Computed values

HSE06 hybrid DFT predicts that the (101) surface of Zr5Ga3 [I4/mcm] (7.2 Å film) has a DOS near E_F (about ±0.2 eV) of 0.849 states/eV per atom.